Simulation summary

Within DFT (r2SCAN), LiSrSb (lithium strontium antimonide) in #62 is found to have a D_calc of 4.35 g/cm³, an E_hull (compound itself excluded from the hull) of -79 meV/atom and an atomization energy per atom of 3.11 eV atom⁻¹.
Ta₃WTe₂S₆ in #44 was studied in rev-vdW-DF2, where its D_calc equals 7.75 g/cm³, its E_hull (compound itself excluded from the hull) equals 69 meV/atom and its density of states at the Fermi level equals 0.59 per eV per atom.
Within DFT (r2SCAN), Rh2Au in P-3m1 is found to have a D_calc of 14.86 g/cm³, an E_hull (compound itself excluded from the hull) of 134 meV/atom, an atomization energy per atom of 4.63 eV atom⁻¹ and a density of states at the Fermi level of 1.15 per eV per atom.
LuCuO₃ (lutetium copper oxide) in #62 was studied in r2SCAN+U+rVV10, where its D_calc equals 8.88 g/cm³ and its E_hull (compound itself excluded from the hull) equals 70 meV/atom.